{"formula": "otherwise clean AlAs(110)", "case": "reaction H* + H* → H2(g) (recombinative desorption) at two top atoms that face each other across a trough (Al-H and As-H), 1.36 nm² cell", "xc": "r²SCAN+rVV10", "remark": "charges from the smooth valence density", "Bader charge of the reacting Al atom at the transition state [e]": 1.99, "Bader charge of the reacting As atom at the transition state [e]": -1.52}
{"formula": "2×2-reconstructed AlN(0001) with N adatoms and H termination outside the reaction site", "case": "reaction OH* + H* → H2O(g) (recombinative desorption) at an adatom and the nearest rest atom (N-H and Al-OH), slab model with a 1.00 nm² lateral cell", "xc": "r²SCAN+rVV10", "remark": "the saddle may be that of another motion", "Bader charge of the reacting Al atom at the transition state [e]": 2.52, "Bader charge of the reacting N atom at the transition state [e]": -2.33, "Bader charge of the reacting H atom at the transition state [e]": 0.64, "Bader charge of the reacting O atom at the transition state [e]": -1.35}
{"formula": "F-covered RuAl(110) (1.0 F/nm² on the terrace)", "case": "etch step *RuF2 + *F → RuF3(g) (the Ru is an adatom, and takes F from the terrace), periodic surface cell, 1.00 nm² in area", "xc": "r²SCAN+rVV10", "remark": "r2SCAN+rVV10's magnetism here may be an artefact", "Bader charge of the reacting Al atom at the transition state [e]": 1.83, "Bader charge of the reacting F atom at the transition state [e]": -0.71}
{"formula": "amorphous Al2O3 surface with an F coverage of 7.2 nm⁻²", "case": "ligand transfer F* + HBr → Br* + HF, which hands Br to a top Al atom (originally bonded to 2 O and 2 F), periodic surface cell, 1.11 nm² in area", "xc": "r²SCAN+rVV10", "remark": "one patch of a glass that a learned potential made; the surface is metastable, as it has a lower form", "Bader charge of the reacting Al atom at the transition state [e]": 2.59, "Bader charge of the reacting F atom at the transition state [e]": -0.80, "Bader charge of the reacting H atom at the transition state [e]": 0.50, "Bader charge of the reacting Br atom at the transition state [e]": -0.54}
{"formula": "β-Si3N4(0001) with 6.0 NH2 and 6.0 NH per nm²", "case": "reaction N-H* + AlHMe2 → N-AlMe2* + H2 (first ligand exchange), 1.50 nm² cell", "xc": "r²SCAN+rVV10", "remark": "charges from the smooth valence density", "Bader charge of the reacting Al atom at the transition state [e]": 2.31}